Calculated properties

Compound, Symmetry, System, Functional, Remark, Result
rhombohedral CdAlSbTe, R3m, -, r2SCAN, -, r2SCAN-calculated ε_inf 9.03
rhombohedral RbPt2S3, R-3m, neutral platinum vacancy (V_Pt), r2SCAN, -, change in total supercell magnetisation on introducing a vacancy 0.00 μB
Sr5Ti2N6, C2/c, (110) surface, r2SCAN, -, surface energy per unit area 1.0 J/m2
(011)-oriented orthorhombic Y2FeSbO7 surface, Imma, -, r2SCAN, may be polar, surface energy per unit area 1.2 J/m2
monoclinic BiCd4O(BO3)3, Cm, -, r2SCAN, -, high-frequency relative permittivity 4.00; lowest optical phonon frequency at Γ -47 1/cm; highest zone-centre vibrational frequency including the LO shift 1346 1/cm
Tl2MnCl4, I4/mmm, (001) surface, r²SCAN+rVV10, -, surface energy per unit area 0.2 J/m2
monoclinic MnPd3Te8, C2/m, -, r²SCAN+rVV10, the magnetic order is undecided, largest atomic magnetic moment 3.72 μB; magnetization 0.00 T; magnitude of the spin polarization at the Fermi level 0.00 %; E(lowest non-FM order) − E(FM) -2 meV per magnetic atom
Li3Nd3Mo2O12, Ia-3d, -, r2SCAN, -, crystal density 5.75 g/cm³; decomposition energy (negative if stable) 9 meV atom⁻¹
hexagonal SrPt3Cu2, P6/mmm, -, r²SCAN+rVV10, -, volume 17 Å³/atom
trigonal Cs2Mg3SnP4, P-3m1, -, r²SCAN+rVV10, -, enthalpy of formation -0.7 eV per atom
(010)-oriented orthorhombic ScTa2C3 surface, Immm, -, r2SCAN, -, "molecular H2 adsorption energy (DFT, r2SCAN) -0.16 eV"
monoclinic Ca2GaGeN, P21/m, -, HSE06, -, theoretical band gap 0.0 eV
tetragonal Zr3Bi, I-4, -, r2SCAN, -, crystal density 8.30 g/cm³; decomposition energy (negative if stable) -12 meV atom⁻¹; energy of cohesion 5.16 eV per atom; density of states at the Fermi energy 0.59 per eV per atom
orthorhombic Gd2Rh2Pb, Cmmm, -, r²SCAN+rVV10, the magnetic order is undecided, largest atomic magnetic moment 7.03 μB; magnetization 0.00 T; magnitude of the spin polarization at the Fermi level 0.00 %; E(lowest non-FM order) − E(FM) -1 meV per magnetic atom
(01-11)-oriented trigonal TiCr3Al2C2 surface, P3m1, -, r2SCAN, -, surface energy per unit area 2.1 J/m2
Ca3Ga3Ge2TaO14, P321, -, "r²SCAN+U, scaled to measurement", -, Mn²⁺ luminescence energy from r2SCAN+U 2.10 eV